Q: What does PET-OMat-S (machine-learned potential) give for SnGe in F-43m?
A: The bulk modulus B0 is 43 GPa.

Q: What does GFN1-xTB (tight binding) give for MoSi₄C₅ in R3m?
A: The bulk modulus B0 is 173 GPa.

Q: What does MACE-MPA-0 (machine-learned potential) give for CdMgZn4O6 in R3?
A: The bulk modulus B0 is 114 GPa.

Task: estimate the rigid-ion Morse (force field) result for Mg₅Zn₂O₇ in C2/m.
Answer: bulk modulus B0 174 GPa

Task: estimate the EAM (force field) result for PdNi2 in C2/c.
Answer: bulk modulus B0 148 GPa

Q: What does PBEsol give for Hf₂ZrSnO₈ in Pmmm?
A: The bulk modulus B0 is 214 GPa.

Q: What does MACE-MPA-0+D3(BJ) (machine-learned potential) give for YSc2In3N6 in C2/m?
A: The bulk modulus B0 is 186 GPa.

Task: estimate the MACE-MPA-0 (machine-learned potential) result for BaSrPt₁₀ in P6/mmm.
Answer: bulk modulus B0 161 GPa

Q: What does PBE give for In₅AsSb₄ in I-4m2?
A: The bulk modulus B0 is 38 GPa.

Q: What does SevenNet-0 (machine-learned potential) give for InAg₂AuO₂ in P2₁/m?
A: The bulk modulus B0 is 46 GPa.

Task: estimate the PBEsol result for HfTi2N2O in I4mm.
Answer: bulk modulus B0 264 GPa

Q: What does PET-OMat-S (machine-learned potential) give for InGa₃AlP₅ in R3m?
A: The bulk modulus B0 is 72 GPa.